First-principles data

crystal & theory & remark & ETS − EIS, with the reactants adsorbed separately as the initial state [eV] \\
\hline
surface reaction CH3CH2OH* + O* ⟶ CH3CH2O* + OH* on the Mo(110) slab & rev-vdW-DF2 & this method missed its lab check & 0.15 \\
step from cyclo[CH(O)CHCHCHCHCH]* and O* (initial state) to cyclo[CCHCH(O)CHCHCH]* and OH* (final state) on the Ru(0001) facet & r2SCAN+rVV10//rev-vdW-DF2 & the same calculation in rev-vdW-DF2 missed its lab check & 1.88 \\